DD-PBE0 predicts that the scandium gallium aluminum nitride ScGaAl2N4 [No. 111] (+1% biaxial strain parallel to (001)) has a calculated Eg (direct) of 4.676 eV. r²SCAN gives Hf2CN4 [P-3m1] a calculated Eg (direct) of 3.084 eV.